{"formula": "L12 Cu3Pt", "case": "under 5 GPa pressure", "xc": "DFT-PBE", "direction-averaged Drude plasma frequency [eV]": 6.579, "ρ0λ averaged over transport directions [10⁻¹⁶ Ω m²]": 8.934}
{"formula": "hcp Zn", "xc": "RPBE", "direction-averaged Drude plasma frequency [eV]": 9.027, "in-plane Drude plasma frequency [eV]": 8.663, "free-carrier plasma energy in the c direction [eV]": 9.715, "ρ0λ averaged over transport directions [10⁻¹⁶ Ω m²]": 9.337, "basal-plane resistivity scaling figure of merit (ρ0λ) [10⁻¹⁶ Ω m²]": 9.688, "out-of-plane (c-axis) ρλ product [10⁻¹⁶ Ω m²]": 8.705, "experiment": "plasma energy = 10 eV, plasma energy = 10.01 eV"}
{"formula": "In3Lu", "sg": "Pm-3m", "xc": "DFT-PBE", "direction-averaged Drude plasma frequency [eV]": 6.494, "ρ0λ averaged over transport directions [10⁻¹⁶ Ω m²]": 11.15, "Voigt-Reuss-Hill Poisson ratio ν_VRH": 0.310, "longitudinal sound speed in the polycrystalline material [km/s]": 3.130, "transverse sound velocity vt of the polycrystalline aggregate [km/s]": 1.641, "Debye temperature ΘD from the average sound velocity [K]": 188.1, "experiment": "Debye temperature = 151 K (single crystal, Grüneisen-Bloch fit to resistivity)"}
{"formula": "L12 AlZr3", "xc": "DFT-PBE", "direction-averaged Drude plasma frequency [eV]": 3.655, "ρ0λ averaged over transport directions [10⁻¹⁶ Ω m²]": 14.90, "Voigt-Reuss-Hill Poisson ratio ν_VRH": 0.265, "longitudinal sound speed in the polycrystalline material [km/s]": 5.417, "transverse sound velocity vt of the polycrystalline aggregate [km/s]": 3.065, "Debye temperature ΘD from the average sound velocity [K]": 367.7}
{"formula": "Pb3Y", "sg": "Pm-3m", "case": "lattice fixed to that of CaPb3", "xc": "DFT-PBEsol", "remark": "doubtful", "direction-averaged Drude plasma frequency [eV]": 6.647}
{"formula": "CaBi3", "sg": "Pm-3m", "xc": "DFT-PBEsol", "direction-averaged Drude plasma frequency [eV]": 6.783, "ρ0λ averaged over transport directions [10⁻¹⁶ Ω m²]": 12.19}
{"formula": "Al3Ru2", "sg": "I4/mmm", "xc": "DFT-PBE", "direction-averaged Drude plasma frequency [eV]": 4.204, "in-plane Drude plasma frequency [eV]": 4.734, "free-carrier plasma energy in the c direction [eV]": 2.862, "ρ0λ averaged over transport directions [10⁻¹⁶ Ω m²]": 17.11, "basal-plane resistivity scaling figure of merit (ρ0λ) [10⁻¹⁶ Ω m²]": 13.85, "out-of-plane (c-axis) ρλ product [10⁻¹⁶ Ω m²]": 32.35}
{"formula": "bcc Sr", "xc": "TPSS", "remark": "doubtful", "direction-averaged Drude plasma frequency [eV]": 2.498}
{"formula": "Ga3N2P", "sg": "P3m1", "xc": "DFT-PBEsol", "remark": "doubtful", "direction-averaged Drude plasma frequency [eV]": 2.061, "free-carrier plasma energy in the c direction [eV]": 1.597, "out-of-plane (c-axis) ρλ product [10⁻¹⁶ Ω m²]": 121.0}
{"formula": "In4Sr", "sg": "I4/mmm", "xc": "DFT-PBEsol", "direction-averaged Drude plasma frequency [eV]": 4.168, "in-plane Drude plasma frequency [eV]": 4.736, "free-carrier plasma energy in the c direction [eV]": 2.692, "ρ0λ averaged over transport directions [10⁻¹⁶ Ω m²]": 27.73, "basal-plane resistivity scaling figure of merit (ρ0λ) [10⁻¹⁶ Ω m²]": 22.11, "out-of-plane (c-axis) ρλ product [10⁻¹⁶ Ω m²]": 56.33}
{"formula": "InSc3B", "sg": "Pm-3m", "case": "lattice fixed to that of Sc3InN", "xc": "DFT-PBEsol", "direction-averaged Drude plasma frequency [eV]": 2.926, "ρ0λ averaged over transport directions [10⁻¹⁶ Ω m²]": 14.61, "Voigt-Reuss-Hill Poisson ratio ν_VRH": 0.279, "longitudinal sound speed in the polycrystalline material [km/s]": 6.717, "transverse sound velocity vt of the polycrystalline aggregate [km/s]": 3.721, "Debye temperature ΘD from the average sound velocity [K]": 477.5}
{"formula": "bcc Ca", "xc": "DFT (LDA)", "remark": "doubtful", "direction-averaged Drude plasma frequency [eV]": 2.839}